Calculations on an O atom (bonded to 3 Ga; 2.40 Å from the defect) at interstitial H (charge -1; as H on metal; nearest metals Ga at 1.6 Å, Ga at 2.1 Å, Ga at 2.5 Å, Ga at 3.0 Å and Ga at 3.7 Å) in amorphous Ga-Zn oxide (Ga:Zn = 5:1) with r2SCAN (remark: such values missed their lab check; a learned potential made the glass; usually not the lowest form at this charge; includes a lasting rearrangement of the glass) yield a quadrupole coupling C_Q of ¹⁷O of 5.05 MHz and a field-gradient asymmetry η of 0.44.